hexagonal Pd5Ga intermetallic (space group P-62m) by WC (remark: doubtful: it includes the strain energy of another functional's geometry) → formation energy -0.32 eV per atom
cubic cadmium tin selenide CdSn3Se4 (space group Pm-3m) by MS-PBEl → formation energy -0.36 eV per atom
TaNiCuSi2 (space group I-4m2) by LAK (remark: doubtful: it includes the strain energy of another functional's geometry) → formation energy -0.24 eV per atom
rhombohedral KRbCdSnCl6 (space group R3) by DFT-HSE06 → formation energy -1.53 eV per atom
Au2MnGeS4 (space group I-4) by PET-OMat-S (machine-learned potential) → formation energy -0.21 eV per atom
tetragonal TaPt2 intermetallic (space group I4/mmm) by DFT-PBEsol → formation energy -0.75 eV per atom
monoclinic Ga2Al2As3Sb (space group C2) by PET-OMAD-S+D3(BJ) (machine-learned potential) → formation energy -0.23 eV per atom
ScCoNi2B2 (space group Cccm) by DFT-r2SCAN → formation energy -0.52 eV per atom
LiCa2AgI6 (space group R3) by PBEsol+D3(BJ) → formation energy -1.70 eV per atom
cubic YAgZn2 intermetallic (space group Fm-3m) by WC (remark: doubtful: it includes the strain energy of another functional's geometry) → formation energy -0.32 eV per atom
rhombohedral BaCaS2O8 (space group R-3) by MACE-MPA-0 (machine-learned potential) → formation energy -2.38 eV per atom
monoclinic barium strontium scandium telluride BaSrSc2Te6 (space group Cm) by MACE-MPA-0+D3(BJ) (machine-learned potential) (remark: doubtful: it relaxed to a cell whose proportions differ from the given one's by over 8%) → formation energy -1.19 eV per atom
Al2InGaPSb3 (space group Amm2) by vdW-DF2 → formation energy -0.24 eV per atom
LiZnAs (space group R-3m) by DFT (LDA) (remark: doubtful: it includes the strain energy of another functional's geometry) → formation energy -0.34 eV per atom
InAl3AsSb3 (space group P3m1) by DFT-HSE06 → formation energy -0.29 eV per atom
rhombohedral AgSCO3F3 (space group R-3) by r2SCAN+rVV10 (remark: doubtful: it includes the strain energy of another functional's geometry) → formation energy -1.36 eV per atom